First-principles data

formula	symmetry	system	method	electronic DOS in a window of about ±0.2 eV centered on the Fermi energy [states/eV per atom]
hexagonal YPt$_{2}$Al	P6$_{3}$/mmc, #194	(10-10) slab, 3.7 Å film	PBEsol	0.552
Ba$_{2}$AuCu	-	(11-20) thin film, about 9 Å thick	r2SCAN	0.654